formula, space group, functional, remark, result
Y₂TlNa₃O₆, C2/m, HSE06, -, calculated band gap 3.37 eV
RuLa₆I₁₀, P-1, r2SCAN+rVV10, -, mean Bader basin volume (La) 24.8 Å³; mean Bader basin volume (Ru) 37.1 Å³; mean Bader basin volume (I) 51.3 Å³
K2WBr4Cl2, C2/m, r2SCAN+U+rVV10, -, quadrupole coupling size (Cl) 21.6 MHz; highest NQR line (Cl) 11.2 MHz
In₂MgY₄, R-3m, r2SCAN, -, net moment 0.00 μB/atom
Ag2HgSI2, Cmc21, r2SCAN+rVV10, -, distance to the next valence band 0.04 eV
Fe₂Ca₁₁N₁₀, Cm, r2SCAN, -, effective density of valence states at 300 K 7.6e+19 per cm³; distance to the next valence band of its spin 0.38 eV; distance to the valence top of the other spin 0.08 eV
Al₈Cr₄Ho, I4/mmm, r2SCAN, -, field gradient Vzz (Cr) -3.22 ×10²¹ V/m²; field gradient's asymmetry (Cr) 0.20; quadrupole coupling size (Cr) 11.7 MHz; highest NQR line (Cr) 5.88 MHz
holmium(III) telluride, Fddd, r2SCAN+rVV10, 4f levels left out, calculated least direct gap slope with log volume 4.95 eV; hydrostatic bulk modulus 37.0 GPa